Computed values

| Compound | Space group | Functional | Magnetic moment [μB per atom] |
|---|---|---|---|
| barium silver phosphide Ba₆AgP₂ | P-31m | r2SCAN+rVV10 | 0.09 |
| La₂FeRuAs₂O₂ | P-4m2 | r²SCAN | 0.00 |
| intermetallic Rh₂FeAl | Fm-3m | r²SCAN | 1.13 |
| LaY2MgCo | P4/mmm | r²SCAN | 0.09 |
| intermetallic Fe₄Ir₅Zn | P4/mmm | r²SCAN | 0.00 |
| potassium vanadium oxide K₂V₂O₅ | C2/m | r2SCAN+U | 0.00 |
| TiVO4 | I41md | r2SCAN+U | 0.17 |
| potassium barium neptunium oxide K₂Ba₂NpO₆ | C2/m | r2SCAN+U | 0.09 |
| Cs2V5O13 | I4mm | r2SCAN+U | 0.00 |
| iron rhodium silicide FeRh₄Si₂ | R-3m | r²SCAN | 0.61 |
| Zn(VO)2(PO4)2 | Fdd2 | r2SCAN+U | 0.13 |
| chromium boride CrB | Pnma | r²SCAN | 0.00 |
| TiMn2Ir3 | Cmmm | r²SCAN | 1.51 |
| intermetallic Ni₂Pd | Fd-3m | r²SCAN | 0.53 |
| V2CuSn | P4/mmm | r²SCAN | 0.00 |
| strontium manganese sulfide SrMnS₂ | Cmcm | r²SCAN | 0.00 |
| CaLaFeO4 | C2221 | r2SCAN+U | 0.00 |
| barium rhodium oxide BaRh₂O₆ | P-31m | r²SCAN | 0.00 |
| Y6Co2In | Immm | r²SCAN | 0.04 |
| rubidium lead fluoride Rb₃PbF₆ | P2₁/c | r²SCAN | 0.00 |
| lutetium cobalt boride Lu₂CoB₆ | Pbam | r²SCAN | 0.14 |
| intermetallic V₂WCr | P4/mmm | r²SCAN | 0.00 |
| Ca₄Y₂Al₇Cr₂SiO₂₄ | P1 | r2SCAN+U | 0.07 |
| strontium iron platinum germanide Sr₂FePt₄Ge₃ | P-4m2 | r²SCAN | 0.00 |
| Sc10Sn3Bi3 | P-62m | r²SCAN | 0.25 |
| intermetallic Sc₅NiRh₄ | P4/mmm | r²SCAN | 0.00 |
| calcium cobalt iron oxide Ca₁₂Co₇FeO₂₄ | P2 | r2SCAN+U | 0.02 |
| intermetallic Sc₈NiCu₂ | C2/m | r²SCAN | 0.16 |
| rubidium sodium indium fluoride Rb₃Na₂InF₉ | P-3m1 | r²SCAN | 0.07 |
| strontium nitride SrN₂ | C2/c | r²SCAN | 0.00 |
| lithium manganese plutonium sulfide Li₂Mn₃PuS₆ | C2/m | r²SCAN | 0.00 |
| intermetallic TiPdZn₆ | Amm2 | r²SCAN | 0.00 |